Simulation summary

crystal; space group; system; theory; remark; result
Sc2PBi; P6_3/mmc; As_Bi, 1 out of 8; r2SCAN+rVV10; -; density of states within about 0.4 eV of the Fermi energy 0.379 states/eV per atom
KPbF2Br; C2/c; Rb substituting for K, 1 in 6; AM05; doubtful: it includes the strain energy of another functional's geometry; ΔE_sub 0.09 eV
Sb4Se3Te3; -; Sn_Sb (site 1 of 4) in a sheet, Sn doping level: 12.5%; WC; doubtful: the moment doesn't fit the electron count, so bands are partly filled on this k-mesh; "total magnetic moment per cell 0.757 Bohr magnetons; maximum spin magnetic moment on a single atom 0.120 Bohr magnetons"
orthorhombic silver thiogallate(010) surface; -; slab thickness = 4.0 Å; DFT-HSE06; -; EA 3.34 eV